CdIn10SnTe12Se6 [P1]
functional: r²SCAN+rVV10
magnetic moment per atom: 0.00 μ_B/atom